With r²SCAN on HSE06 geometries, we obtain for a Ti-for-B substitution (TiB) in boron nitride (BN) (space group F-43m) (charge -1, spin 1, about Td symmetry, nucleus: N with 3 B at 1.49 Å and 1 Ti at 1.89 Å, 1.89 Å from the atom with the most spin, mean of 4 alike) a ¹⁴N quadrupole coupling constant e²qQ/h of -3.22 MHz and a site spin magnetisation (Voronoi-cell integration) of 0.037 electrons.
Calculations on the Zr-Y pair (ZrAl–YAl) in wurtzite aluminum nitride (charge 0, spin 1/2, about Cs symmetry, nucleus: N with 3 Al at 1.88 to 1.90 Å, 1 Zr at 2.15 Å and 1 Y at 2.93 Å, 2.15 Å from the atom with the most spin) with r²SCAN on HSE06 geometries yield a ¹⁴N quadrupole coupling constant e²qQ/h of -0.83 MHz and a site spin magnetisation (Voronoi-cell integration) of 0.066 electrons.